Calculated properties

crystal  space group  case  method  remark  minimum stable charge q<sub>min</sub> [e]
wurtzite GaN  P63mc  Re on Ga's site  r2SCAN with HSE06 band edges  a further charge may be stable  0.00
4H-SiC  #186  K dopant on a C site, lattice site of multiplicity 2 and Wyckoff letter b, bonded to 4 Si, bond lengths averaging 1.88 Å  r2SCAN with HSE06 band edges  a charge may not be stable  -2